Simulation summary

[r2SCAN] Cu₃VSSe₃ in R3m, no. 160: V/N = 21 Å^3/atom
[PBEsol] SrZnO2 in Pnma, (100) surface, 8.7 Å film (remark: doubtful: the cells may differ in a second way, such as a distortion that only some of them made, so their differences needn't come from the stated change): surface formation energy = 1.1 J/m^2
[HSE06] orthorhombic CsPbCl₃ in Pnma, no. 62, neutral Krᵢ defect, supercell of 40 atoms: calculated maximum bandgap in the neighbourhood of the Fermi energy = 3.339 eV, calculated HOMO-LUMO energy gap ΔE_HL = 3.339 eV
[PBEsol] VMoSi₄ in Cmme, no. 67: compression modulus = 202 GPa